{"formula": "dihafnium sulfide (Hf2S)", "sg": "P6_3/mmc", "case": "[0001]–[11-20] shear strain: +2.25%", "xc": "r2SCAN+SOC", "remark": "doubtful", "DOS within ~0.2 eV of E_F [states/eV per atom]": 0.446}
{"formula": "C3 Hf3 N1 Zr1", "sg": "Amm2", "xc": "DFT (LDA)", "DOS within ~0.2 eV of E_F [states/eV per atom]": 0.184}